First-principles data

Formula	Symmetry	System	measured	Functional	Remark	Result
ScNbSn	P4/nmm, no. 129	-	-	r2SCAN	-	ρ$_{0}$ × λ (∥ c) 17.28 10⁻¹⁶ Ω m²
ScRhZn$_{2}$	I4/mmm, no. 139	-	-	PBEsol	-	formation energy -0.58 eV atom⁻¹
ScVO$_{3}$	R3c, no. 161	-	-	r²SCAN+D3(BJ)-ATM	-	magnetic moment 0.40 μB per atom
Mg$_{3}$ZnNi$_{2}$In$_{3}$	P$\bar{6}$2m, no. 189	-	-	MACE-MPA-0 (machine-learned potential)	without LO-TO splitting	highest-frequency Γ mode without LO–TO splitting 252 1/cm
BaMgPd$_{2}$Cd$_{2}$	P$\bar{3}$m1, no. 164	-	-	r2SCAN	-	volume 24.2 Å3/atom
CaIn$_{2}$Te$_{4}$	I4/m, no. 87	-	-	LDA	-	m$_{e}$* 0.24 mₑ
ZnIn$_{2}$SnN$_{4}$	I$\bar{4}$, no. 82	-	-	LDA	-	volume 14.1 Å3/atom
BeZnTe$_{2}$	I$\bar{4}$2d, no. 122	-	-	PBEsol	-	calculated energy band gap 1.94 eV
Ni$_{2}$CuIn$_{3}$	Cmmm, no. 65	-	-	r2SCAN	-	dimensionless electron–phonon coupling λ$_{el}$-ph 0.194; mean free path of electrons at 300 K 17.40 nm
Cd$_{3}$Mn$_{3}$S$_{2}$Se$_{4}$	P$\bar{3}$m1, no. 164	-	-	HSE06	not the ground state	magnetic moment 1.25 μB per atom
MoFe$_{3}$Si$_{2}$	P4/mmm, no. 123	-	-	MS-B86bl	-	volume 11.1 Å3/atom
Ca6Mg3AgAu2	Cmmm	-	-	PET-OMAD-S (machine-learned potential)	-	formation energy -0.35 eV atom⁻¹
Zr$_{4}$CN	Cmmm, no. 65	-	-	HSE06	-	min. optical phonon freq. at Γ (imag. as negative) 78.76 1/cm
Sc$_{2}$RhAu	P4/mmm, no. 123	-	-	PBEsol	without LO-TO splitting	highest-frequency Γ mode without LO–TO splitting 281 1/cm
Pb7Sn3	C2/m	+2% biaxial strain in the (001) plane	-	PET-OMAD-S (machine-learned potential)	without LO-TO splitting	highest-frequency Γ mode without LO–TO splitting 76 1/cm
SrGeNb$_{2}$O$_{8}$	C2/m, no. 12	-	-	CHGNet 0.3.0 (machine-learned potential)	-	min. optical phonon freq. at Γ (imag. as negative) -53.33 1/cm
YScAsTe	R3m	-	-	HSE06	-	calculated energy band gap 0.00 eV
Pt$_{6}$AuMn	Fm$\bar{3}$m, no. 225	-	-	AM05+SOC	not the ground state; doubtful	electronic DOS in a window of about ±0.2 eV centered on the Fermi energy 1.068 states/eV per atom
Zn$_{4}$As$_{2}$IBr	I$\bar{4}$, no. 82	-	-	r2SCAN	-	volume 26.1 Å3/atom
YGa$_{2}$Si$_{2}$	P$\bar{3}$m1, no. 164	-	-	PBEsol	-	single-crystal elastic constant C33 114.9 GPa; single-crystal elastic constant C44 56.25 GPa; direction-averaged Drude plasma frequency 4.805 eV; basal-plane Drude plasma energy ħω_p 5.436 eV; Drude ħω_p (c-axis component) 3.186 eV; direction-averaged ρλ 18.65 10⁻¹⁶ Ω m²
Mg$_{2}$GeO$_{4}$	Imma, no. 74	uniaxial strain ∥ [001]: -1%	Mg2GeO4 (spinel, Fd-3m): optical gap = 5.1 eV (film, spectroscopic ellipsometry)	r2SCAN	-	calculated minimum direct energy gap 3.819 eV
Cd2Ge2P3As	C2	-	-	PBEsol	-	formation energy -0.09 eV atom⁻¹
ScHgZnAl	F$\bar{4}$3m, no. 216	-	-	HSE06	-	calculated energy band gap 0.00 eV
TiAu$_{2}$	I4/mmm, no. 139	biaxial ε$_{∥}$ = +1.2%, (100) plane	-	r2SCAN	-	min. optical phonon freq. at Γ (imag. as negative) 112.3 1/cm
YScIn2N4	I-4m2	+4.5% biaxial strain in the (001) plane	-	HSE06	-	calculated energy band gap 2.22 eV
Fe$_{3}$CoMn$_{2}$	P4/mmm, no. 123	-	-	HSE06	doubtful: the cell isn't fully relaxed	volume 13.8 Å3/atom
HfZr$_{3}$Zn$_{2}$N$_{2}$	Cm, no. 8	-	-	r²SCAN+SOC	doubtful: it includes the strain energy of another functional's geometry	formation energy -1.08 eV atom⁻¹
ordered Rb$_{2}$S$_{0.5}$Se$_{0.5}$	P4/mmm, no. 123	+1% biaxial strain in (001), no Poisson relaxation	-	WC	-	strain energy 0.843 meV atom⁻¹; average in-plane normal stress (+ tensile, − compressive) 0.371 GPa
YLuZr	P3m1, no. 156	-	-	PBEsol	-	single-crystal elastic constant C13 24.98 GPa; single-crystal elastic constant C33 113.0 GPa; single-crystal elastic constant C44 22.46 GPa; direction-averaged Drude plasma frequency 3.608 eV; basal-plane Drude plasma energy ħω_p 3.973 eV; Drude ħω_p (c-axis component) 2.735 eV
Zr$_{2}$HfTi$_{3}$O$_{2}$	Imm2, no. 44	-	-	PBEsol	-	volume 15.1 Å3/atom
Na$_{2}$RbRhCl$_{6}$	R3, no. 146	-	-	PET-OMat-S+D3(BJ) (machine-learned potential)	without LO-TO splitting	highest-frequency Γ mode without LO–TO splitting 306 1/cm
ordered Mg$_{0.5}$Cd$_{0.5}$O	I$\bar{4}$2d, no. 122	-	-	r²SCAN+D3(BJ)-ATM	-	calculated minimum direct energy gap 1.688 eV